DFT results

| Crystal | Space group | Functional | Result | experiment |
|---|---|---|---|---|
| 2H-Au | - | r2SCAN+rVV10 | shear modulus 27 GPa; Young's modulus 78 GPa | Au (Fm-3m): shear modulus = 28 GPa (hard), Young's modulus = 77 GPa (298 K, commercial purity) |
| Sc3IrV4O16 | No. 12 | r2SCAN+U | formation energy -2.71 eV/atom | - |
| BaOs2As2 | No. 139 | r²SCAN | volume 21.7 Å³/atom | - |
| MgTi36CdSi16N18 | No. 187 | r²SCAN | net magnetic moment 0.00 μB/atom | - |